First-principles data

r2SCAN+SOC gives the (11$\bar{2}$0) surface plane of Ga$_{2}$CuPt$_{4}$La (R$\bar{3}$m) (6.4 Å thick) an electronic DOS in a window of about ±0.2 eV centered on the Fermi energy of 0.521 states/eV per atom.